DFT results

compound & system & theory & remark & result \\
\hline
m-HfO2 & fluorine–hydrogen complex (F_i–H_i), charge 0, atom: Hf with 7 O at 2.05 to 2.35 Å and 1 F at 2.31 Å, 2.3 Å from the defect & r2SCAN ΔSCF & such values missed their lab check, which had only other elements; the frozen core may make Hf's shifts 10 to 20% too large & binding-energy shift of the Hf 4f photoemission peak from its position in the defect-free material 0.33 eV; Hf 4f initial-state CLS vs. defect-free bulk 0.35 eV; final-state term of the Hf 4f CLS (referenced to the defect-free bulk) -0.02 eV \\
monoclinic HfO2(001)/amorphous SiO2 stack & Hf atom (bonded to 6 O at 1.90 to 2.64 Å; 2.5 Å from the defect's centre; 0.8 Å into the monoclinic HfO2 from the interface) at an O vacancy (charge +1; spin moment 1 μB; 2.6 Å into the monoclinic HfO2 from the interface) in a stack & PBEsol ΔSCF on HSE06 geometries & atoms' shifts narrowly missed their lab check; one small model of the interface; the mean of any spin-split line; includes a move of the unpaired electrons, which photoemission may not show; the frozen core made Hf's shifts 21% too large in test molecules & ΔBE of Hf 4f (reference: mean line inside monoclinic HfO2, defect absent) -0.08 eV \\